Computed values

An O atom (of a hydroxyl; neighbours Ga at 2.02 Å (which has 5 O), Ga at 2.04 Å (5 O); H at 0.967 Å; 0.97 Å from the defect) at interstitial H (charge -1; as a hydroxyl; nearest metals Ga at 2.4 Å, Ga at 2.5 Å, Ga at 2.9 Å, Ga at 3.0 Å and Ga at 3.2 Å) in amorphous ternary oxide containing gallium and zinc in a mole ratio of 5 to 1 was studied in HSE06 on r²SCAN geometries (remark: such values missed their lab check; a learned potential made the glass; metals trap two of the electrons; includes a lasting rearrangement of the glass), where its quadrupole coupling C_Q of ¹⁷O equals -7.21 MHz and its field-gradient asymmetry η equals 0.18. An O atom (bonded to 2 Ga and 1 Zn; 2.84 Å from the defect) at an O vacancy holding one H (charge +1; as H on metal; the missing O was bonded to 1 Ga and 2 Zn; nearest metals Ga at 1.7 Å, Zn at 2.0 Å, Zn at 2.2 Å, Zn at 2.9 Å and Zn at 3.8 Å) in amorphous Ga-Zn oxide (Ga:Zn = 1:1) was studied in LAK on r²SCAN geometries (remark: such values missed their lab check; a learned potential made the glass), where its quadrupole coupling C_Q of ¹⁷O equals 4.76 MHz. An O atom (bonded to 2 Ga and 1 Zn; 3.00 Å from the defect) at an O vacancy (charge 0; the missing O was bonded to 3 Ga; nearest metals Ga at 2.2 Å, Ga at 2.3 Å, Ga at 2.3 Å, Zn at 2.8 Å and Ga at 3.1 Å) in amorphous In-Ga-Zn-O (In:Ga:Zn = 1:4:1) was studied in DFT-r2SCAN (remark: such values missed their lab check; a learned potential made the glass; includes a lasting rearrangement of the glass), where its quadrupole coupling C_Q of ¹⁷O equals 5.06 MHz and its field-gradient asymmetry η equals 0.89. Within HSE06 on r²SCAN geometries, an O atom (bonded to 1 In and 2 Ga; 3.18 Å from the defect) at interstitial H (charge -1; as H on metal; nearest metals Ga at 1.6 Å, Ga at 2.3 Å, Ga at 2.4 Å, Ga at 2.8 Å and Ga at 3.0 Å) in amorphous ternary oxide containing indium and gallium in a mole ratio of 1 to 5 (remark: such values missed their lab check; a learned potential made the glass; usually not the lowest form at this charge) is found to have a quadrupole coupling C_Q of ¹⁷O of 4.80 MHz.